Computed values

alpha-RhBi4(110) surface
functional: r2SCAN+rVV10
surface energy per unit area: 0.60 J m-2

Na14Li (P42/mnm), (310) surface
functional: r2SCAN
surface energy per unit area: 0.25 J m-2

Ti3TaN2(011) surface (Cmcm)
functional: r2SCAN
surface energy per unit area: 2.51 J m-2

Ag3TaS4 (P-43m), (311) surface
functional: r2SCAN
remark: may be polar
surface energy per unit area: 0.50 J m-2

Ba3SrAg8Si4S16 (F222), (001) surface
functional: r2SCAN+rVV10
surface energy per unit area: 0.53 J m-2

Hf2W3Ru(10-11) surface (R-3m)
functional: r2SCAN
surface energy per unit area: 3.15 J m-2

CaRh2B2 (Fddd), (111) surface
functional: r2SCAN
surface energy per unit area: 1.45 J m-2

Na7Mg8CdOF23(101) surface (Pm)
functional: r2SCAN+rVV10
surface energy per unit area: 0.81 J m-2